First-principles data

## thermal ALD of Ru on Ru(10-15) from Ru(C6H6)(chd), then O2, then H2, doses: 10 Pa for 2 s then 100 Pa for 10 s then 100 Pa for 10 s, with 5 s purges, chd: 1,3-cyclohexadiene
a mean-field microkinetic model on RPBE//rev-vdW-DF2 (worse than guessing on published processes) results
remark: this model missed its lab check; every site acts as a step edge in the model; the precursor already loosens a ligand as it lands; the model has no sink for the precursor's carbon, so any that stays limits growth; etching; that may be false, as this functional puts deposition too far uphill; the outcome rests on a by-product's vapour pressure, which is very unsure; etching may be this functional's error
net Ru GPC at 400 °C: -22000 atoms/nm²

## amorphous InGaZnO4 of low density (4.75 g/cm³), metal atom (of those within 4 Å) whose 1s level changes most at an O vacancy (charge +2)
HSE06 ΔSCF on r2SCAN geometries results
remark: not checked against measurements; a learned potential made the glass; some sites include a lasting rearrangement of the glass
1σ of the Ga 2p CLS (N = 8 sites with Ga as that atom): 0.57 eV
1σ of the Zn 2p CLS (N = 10 sites with Zn as that atom): 0.55 eV

## methylated amorphous SiO2 with 2.8 Si-CH3/nm² and 1.4 OH/nm² (model of SiOCH), 1,3-diisopropylimidazol-2-ylidene adsorbed, 1.45 nm² cell
transition-state theory on r2SCAN+rVV10 results
remark: not checked against measurements; one patch of a glass that a learned potential made; the slab may have a lower form
Arrhenius Ea for molecular desorption at 250 °C: 0.80 eV
log10 of the desorption prefactor of the molecularly adsorbed species in s⁻¹ at 250 °C: 18.6
log10(k_des/s⁻¹) for molecular desorption at 150 °C: 9.1
log10(k_des/s⁻¹) for molecular desorption at 250 °C: 10.9
log10(k_des/s⁻¹) for molecular desorption at 350 °C: 12.1
log10(k_des/s⁻¹) for molecular desorption at 450 °C: 13.0

## a free-standing (100) film of 6 cation layers cut from θ (C2/m) Al2O3, indexed on a 11.8 × 2.9 × 5.6 Å cell, 2×1 cell, with 2 × (O replaced by 2 F) on each face per 33 Å² cell
one-shot HSE06 on r2SCAN+rVV10 orbitals and geometries results
remark: this method missed its lab check; the k-mesh can miss a band edge
ionisation energy from the bulk band edge (mean of both faces): 9.74 eV

## interstitial N2 in an amorphous In–Ga–Zn oxide with atomic ratio In:Ga:Zn = 4:2:3, at a site beside a void where it rests at charge 0 as an N2 molecule, with N bonded to Zn at 2.23 Å, and N bonded to Zn at 2.36 Å, Fermi level at the conduction band minimum, against N2 gas
DD-PBE0 results
remark: a learned potential made the glass; not checked against measurements; without dispersion; one site in one model
E^f (q = 0): 1.77 eV

## the reaction MoOI4* → MoOI3* + I* on Mo(321)
r2SCAN+rVV10//rev-vdW-DF2 results
remark: the same calculation in rev-vdW-DF2 missed its lab check
activation barrier relative to the adsorbed reactant: 0.47 eV
ETS relative to the gas-phase reactant: -8.84 eV

## clean Si(100)-p(2×2) with buckled dimers, Cl atom (bonded to Si of the surface; one of 2 alike) of reacted GeCl4 (split into Cl2Ge (on Si) and 2 × Cl (on Si)), coverage 0.85 per nm²
PBEsol ΔSCF on r2SCAN+rVV10 geometries results
remark: not checked against measurements; other products may be lower
chemical shift ΔEb of the chlorine 2p3/2 binding energy relative to chlorine bonded to germanium in GeCl4 vapour: -2.39 eV

## rock-salt TiN in Fm-3m, (111) top surface, current along [10-1], single crystal with fully diffuse surfaces
r2SCAN + a Boltzmann size-effect model results
remark: not checked against measurements; its bulk resistivity comes from a calculation that missed its lab check
electrical resistivity as a 5 nm thin film at 295 K: 23.4 μΩ cm
electrical resistivity as a 10 nm thin film at 295 K: 19.6 μΩ cm
electrical resistivity as a 20 nm thin film at 295 K: 17.9 μΩ cm